DFT results

crystal; symmetry; system; method; transverse elastic wave velocity in the polycrystal [km s⁻¹]; Debye temperature from elastic constants [K]; measured
C6Si5Sn; P3m1; -; PBE; 6.218; 905.9; -
Ni2TaSi (nickel tantalum silicide); P4mm; -; PBE; 1.942; 279.3; -
rock-salt SnTe; Fm-3m; -; PBEsol; 2.184; 229.1; transverse speed of sound = 1.838 km/s, Debye temperature = 175 K (cubic NaCl, calorimetric, 3-D Debye fit to heat capacity, 50 K to room temperature)
CN2Ta6; P-31m; P-31m-ordered, unlike-pair fraction 33%; PET-OMat-S (machine-learned potential); 2.845; 396.5; -